DFT results

Calculations on the reactant complex of the gas-phase abstraction Ru(dmbd)(CO)3 + F → Ru(CH3C(CH2)C(CH2)CH2)(CO)3 + HF (doublet; dmbd: 2,3-dimethylbutadiene) with ωB97X-D3(BJ) yield a C-H bond length (bond that breaks during the reaction) of 1.10 angstrom, a C-H MBO (bond broken on reaction) of 0.93, a F–H distance (bond formed in the reaction) of 2.42 angstrom and a Mayer bond order of the new F–H bond made by the reaction of 0.00.
With r2SCAN+rVV10, we obtain for non-centrosymmetric orthorhombic Pca21 ZrO2 co-substituted with N on 1.56% of the anion positions and Cl on 1.56% of the anion positions (stress-free, Zr32O62NCl cell, lowest unconstrained path found for polarization reversal in 32 formula units) a V‡ per cation site of 34.30 Å^3 and a calculated band gap (at the transition state) of 4.26 eV.
Calculations on Ga on the Al site next to an Al vacancy defect in corundum (alumina) (charge -1, spin 1, about C1 symmetry, nucleus: O with 4 Al at 1.86 to 2.01 Å, 2.5 Å from the atom with the most spin) with HSE06 yield an isotropic hyperfine interaction with the oxygen-17 nucleus of -8.05 MHz, a ¹⁷O dipolar hyperfine coupling T (A∥ = a_iso + 2T) of -8.89 MHz, a ∫(ρ↑ − ρ↓) dV over the atom's Voronoi cell of 0.100 electrons, a local s-channel spin population (PAW-sphere projection) of 0.003 electrons and a p contribution to the site's PAW-sphere spin magnetisation of 0.090 electrons.
With PBEsol, we obtain for the band of the antisymmetric C-H stretch of CH3 bonded to N (the higher in wavenumber of 2 such; one mode per cell) at the reacting site after the step O-H* + (O)2Hf(NEtMe)2* → (O)3Hf(NEtMe)* + HNEtMe (earlier: Hf(NEtMe)4 binds at O-H and loses NEtMe as HNEtMe, then the grafted group loses NEtMe as HNEtMe to another O-H) on OH-terminated amorphous SiO2 (4.1 OH nm⁻²) (1.5 nm² cell) (remark: one small patch, and a learned potential made the glass; the product may have lower forms) an average interatomic distance in the bonds that stretch of 1.103 angstrom.
With r²SCAN, we obtain for a He interstitial in tantalum (Ta) (P4_2/mnm) (another low site, He next to 4 Ta, 1.88 Å from the nearest ideal Ta site) a minimum He-Ta distance of 2.06 angstrom.
With RPBE//rev-vdW-DF2, we obtain for Al(CH3CH(CH2)CH3)3 adsorbed on Al-terminated RuAl(100) precovered with 6.2 CO per nm² (1.61 nm² cell) (remark: the same calculation in rev-vdW-DF2 missed its lab check on clean surfaces; the layer rearranges into a higher form than its reference, and a lower one may exist; an adsorbed state may be short-lived; it binds differently on the clean surface) a ΔΔE_ads vs. clean surface (positive = weaker binding) of 1.22 eV.
With rev-vdW-DF2, we obtain for dissociation of adsorbed SiH3N(CH3)2 into adsorbed N(CH3)2 and SiH3 on the Si-terminated (112) surface of tetragonal MoSi2 carrying 2.4 (CH3)3CN per nm² (1.65 nm² cell) (remark: this method missed its lab check on clean surfaces' barriers; DFT didn't follow the whole path) an Ea from the adsorbed reactant of 1.24 eV and an ETS relative to the gas-phase reactant of 0.86 eV.
Calculations on an ordered monolayer of the amine C18H39N (R-NH2 → RNH2*, R = octadecyl) on bare wurtzite ZnO(10-10) (2.98 molecules per nm², 1 per cell) with r2SCAN+rVV10 on rev-vdW-DF2 geometries (remark: not checked against measurements) yield a monolayer formation energy per molecule from the uncoated substrate and the vapor (negative values favorable) of -3.05 eV.
With LDA on r2SCAN+rVV10 geometries, we obtain for a freestanding (011)-oriented Hf0.5Zr0.5O2 thin film 8 cation layers thick, cut from the ferroelectric orthorhombic Pca2_1 phase (polar axis c, Hf and Zr in alternate planes, with 1 × (O replaced by NH) on each face per 37 Å² cell) (remark: not checked against measurements; it may have no barrier to the lower form; sensitive to the arrangement of H; only metastable) a vacuum-level shift on going from the negatively to the positively polarised face of -1.04 eV.
Calculations on Al on the Ti site next to Mg on the Ti site in rutile titanium dioxide (P4_2/mnm) (charge 0, spin 1/2, about C1 symmetry) with PBEsol on HSE06 geometries (remark: a lower, rearranged state exists) yield a summed spin population Σρ(Al) of 0.00 electrons, a summed spin population Σρ(Mg) of 0.01 electrons, a summed spin population Σρ(O) of 1.02 electrons and a summed spin population Σρ(Ti) of -0.02 electrons.
With r2SCAN+rVV10, we obtain for a gain peak (mostly the S-H stretch of hydrogen-bonded SH2 bonded to Zn; the higher in wavenumber of 2 such) in the infrared difference spectrum (after less before, reacting groups only, field normal to the surface, 20 cm-1 line width) of the step S-H* + MoO2Cl2 → S-MoO2Cl* + HCl on sphalerite-type ZnS(110) with a 2:1 mix of molecular and dissociated (SH + H) H2S, totaling one molecule per surface Zn (1.2 nm² cell) (remark: the product may have lower forms) a wave number (harmonic) of 2546 cm-1.
Calculations on the aqueous-phase conversion of [Mo(H2O)6]³⁺ to [Mo(C2O4)(H2O)4]⁺ by uptake of C2O4²⁻ and loss of 2 H2O (ligand, in any protonation state: oxalate) with PBE0-D3(BJ)/SMD//B3LYP-D4 with no outer waters (remark: the same calculation in ωB97M-V/SMD missed its lab check; the method's mean absolute error on like measurements is 10.0 log units) yield a log₁₀ K_bind (25 °C) of 24.7.
Calculations on the gas-phase dissociative ionization e⁻ + Si(OMe)3(dmae) → Si(OMe)3⁺ + dmae + 2 e⁻ (dmae: 2-dimethylaminoethoxo) with r2SCAN-D4//ωB97X-D3(BJ) (remark: not checked against measurements) yield a thermochemical threshold at 0 K of 11.00 eV.
Calculations on Ga at the Cu(111)/3C-SiC(111) coincidence interface with Si-terminated SiC (one solute atom per 0.72 nm², matched at 13:9 surface cells, rotated by 13.9°, SiC strained by -1.4% and -1.4%) with r²SCAN (remark: this method missed its lab check; an idealized interface, with no sites tried inside the SiC; the conductor would break within itself first) yield a Rice-Wang change in work of separation per solute atom, solute on the Cu fracture surface (negative if embrittling) of -0.42 eV and a ΔW_sep (solute on the Cu fracture surface) of -0.09 J m⁻².
With ωB97X-D3(BJ), we obtain for the gas-phase ligand exchange VOCl3 + Al(C2H5)3 → VO(C2H5)Cl2 + Al(C2H5)2Cl a S(products) − S(reactants) at 298 K and 1 bar of 15.7 J/(mol K) and a change in zero-point energy on reaction of 1.5 kJ/mol.
Calculations on N on the O site next to Zn on the Cu site in cuprous oxide (Cu2O) (Pn-3m) (in its lowest form at each charge) with HSE06 (remark: not checked against measurements) yield a defect relaxation volume for q = 0 of 1.0 Å^3, a slope of the defect formation energy versus biaxial strain in the (001) plane (tensile positive) for charge state 0 of -2 meV/%, a minimum ∂E_form/∂ε over orientations, uniaxial tension along [110] with lateral relaxation, charge state 0 of -3 meV/% and a maximum ∂E_form/∂ε over orientations, uniaxial tension along [110] with lateral relaxation, charge state 0 of 2 meV/%.
Calculations on the gas-phase reaction of (η5-C5H5)Rh(CO)2 with CH3CH2OH to form Rh(CH3CH2O)(CO)2 and C5H6 with ωB97X-D3(BJ) yield a H-C bond length in the second product (bond formed by the reaction) of 1.11 angstrom and a Mayer's bond order for the new hydrogen-carbon bond in the second-listed product of 0.92.
Calculations on an In atom (bonded to 6 O; 3.13 Å from the defect) at interstitial H (charge -1; as a hydroxyl; nearest metals In at 2.5 Å, Ga at 2.7 Å, In at 2.8 Å, In at 2.8 Å and Ga at 2.9 Å) in amorphous InGaO_x (In/Ga = 2/1) with r²SCAN (remark: not checked against measurements; a learned potential made the glass; it may ionize in a larger cell; metals trap two of the electrons, and in HSE06 such forms are almost never as stable as charge +1; includes a lasting rearrangement of the glass; without the cell's charged background, about 0.2 eV higher per unit of positive charge; with the core hole its sign may differ) yield an initial-state indium 1s core-electron binding energy minus its mean value in the film without defects of -0.71 eV and a ΔEB(In 1s, initial state) with respect to the same site in the defect-free cell of -0.32 eV.
With r2SCAN+rVV10, we obtain for a top In atom (originally bonded to 6 F) carrying 1 acnac (the surface has 1 F fewer; acnac = 4-iminopent-2-en-2-olate) on InF3(01-12) facet (1.17 nm² cell) a Bader charge on In of 2.20 e, a summed ligand Bader charge of -0.52 e, an outward atomic displacement of In of -0.01 angstrom, a d_min(In–surface) of 2.05 angstrom and a remaining surface coordination of the In atom, ligands excluded of 5.
With RPBE on rescaled r2SCAN geometries, we obtain for a freestanding [100]-oriented nanowire, 2.33 nm in diameter, of nickel monoaluminide (NiAl) (Pm-3m) (104 atoms per repeat, as Al52Ni52) (remark: not checked against measurements) an E − E_bulk per atom at 0 K of 0.237 eV/atom and a (E − E_bulk)/A at 0 K (A the nominal surface area) of 1.82 J m⁻².
With r²SCAN, we obtain for vacancy-mediated migration of Au in hafnium carbide (HfC) (Fm-3m) (on Hf's site, paired with a vacancy of Hf) (remark: not checked against measurements) a binding energy of the solute–vacancy pair (positive values mean binding) of 2.87 eV.
Calculations on C on Si's site next to a vacancy of Si in 4H-SiC (P63mc) (on the hexagonal site of Si and the quasi-cubic site of Si, net spin 2 μB at charge -2 and 1 μB at charge -3) with HSE06 (remark: the spin is unsure; such energies were too low in their lab check) yield a vertical optical ionization energy, electron to the conduction band, initial charge state -3 of 0.70 eV, an Eem for hole capture at q = -3 (vertical, if radiative) of 2.44 eV and an optical ionization energy (vertical) for hole detrapping from charge -2 of 3.12 eV.
Calculations on In on the Hf site in hafnium oxide (HfO2) (Pca2_1) (net spin 2 μB at charge +1 and 1 μB at charge 0) with HSE06 + one-dimensional multiphonon theory (remark: the same atoms are lower as another defect; such values missed their lab check badly, and real capture can be far faster) yield a σp(T = 300 K) for direct multiphonon capture of a hole at a defect of charge 0 of 1.6e-15 cm², a σp(T = 150 K) for direct multiphonon capture of a hole at a defect of charge 0 of 7.5e-16 cm², a σp(T = 450 K) for direct multiphonon capture of a hole at a defect of charge 0 of 2.3e-15 cm², a nonradiative hole capture coefficient at room temperature, direct multiphonon emission, for a centre initially in charge state 0 of 9.8e-09 cm³/s and an activation energy of the hole capture cross section near 300 K for charge state 0 of 0.03 eV.
With rev-vdW-DF2 on r2SCAN+rVV10 geometries, we obtain for Cd adatom on free-standing graphene with a F-passivated six-atom pore (one ring missing), one F on each of the 6 rim atoms (remark: the same calculation in r2SCAN+rVV10 missed its lab check) a relative energy of the permeation transition state (reference: isolated atom) of 2.98 eV and an energy of the penetration transition state referenced to the adatom on the pristine sheet of 3.12 eV.